Calculations on Si_C-V_C in diamond (C) (charge +1, spin 1/2, about C2h symmetry, nucleus: C with 3 C at 1.52 to 1.54 Å and 1 Si at 1.98 Å, with the most spin, mean of 2 alike) with DD-PBE0 on HSE06 geometries yield an isotropic HFCC for ¹³C of 65.5 MHz, a dipolar part of the ¹³C hyperfine interaction, (A∥ − A_iso)/2 of 21.8 MHz and a local spin population from Voronoi analysis of 0.186 electrons.
With r²SCAN on HSE06 geometries, we obtain for C_Si-P_Si in 4H-SiC (4H polytype, charge 0, spin 1/2, on the quasi-cubic site of Si and the quasi-cubic site of Si, about C1 symmetry, nucleus: C with 1 C at 1.56 Å and 3 Si at 1.89 to 1.95 Å, 1.56 Å from the atom with the most spin) (remark: this charge is never the stable one; in a test radical the isotropic part was over 25% off the all-electron value) an isotropic HFCC for ¹³C of -20.3 MHz and a dipolar part of the ¹³C hyperfine interaction, (A∥ − A_iso)/2 of 0.93 MHz.